First-principles data

Calculations on a C-for-O substitution paired with a C-for-O substitution in m-HfO2 (charge 0, on the O site with 4 Hf at 2.14 to 2.25 Å and the O site with 3 Hf at 2.04 to 2.14 Å, atom: Hf with 5 O at 2.02 to 2.42 Å and 2 C at 2.14 to 2.18 Å, 2.1 Å from the defect) with r²SCAN ΔSCF (remark: such values missed their lab check, which had only other elements; the frozen core may make Hf's shifts 10 to 20% too large) yield a core-level Hf 4f binding-energy shift (relative to the perfect crystal) of -1.34 eV, an initial-state part of the Hf 4f shift (relative to the perfect crystal) of -1.02 eV and a final-state (screening) part of the Hf 4f shift (relative to the perfect crystal) of -0.32 eV.